First-principles data

transition-state theory on r2SCAN+rVV10 run on clean (100) surface of TiN, reaction [C4H9S]* + Mo(C6H6)2 → [C4H9S]Mo(C6H6)* + C6H6 at a full inhibitor layer of butanethiol (bound by BuSH → C4H9S* + ½ H2; 5.6 per nm²), A = 1.78 nm², P = 10 Pa (remark: not checked against measurements; a structure isn't fully relaxed; from a constrained structure, not a true saddle; its electronic state is in doubt; the reference layer relaxed to a lower form; with estimated vibrations) finished: log10 of the reactive sticking probability at 250 °C = -54.5
transition-state theory with Eckart tunneling on ωB97M-V//ωB97X-D3(BJ) run on insertion channel of the gas-phase SiHCl + SiH(CH₃)₃ reaction leading to CH₃Si(CH₃)₂SiH₂Cl (remark: this method missed its lab check on rates; overstated, as the saddle lies below the reactants; may be far slower at low pressure) finished: log10 P_rxn (per collision, T = 100 °C, high-pressure limit) = -3.9, log10 P_rxn (per collision, T = 200 °C, high-pressure limit) = -4.2, log10 P_rxn (per collision, T = 300 °C, high-pressure limit) = -4.4, log10 P_rxn (per collision, T = 400 °C, high-pressure limit) = -4.4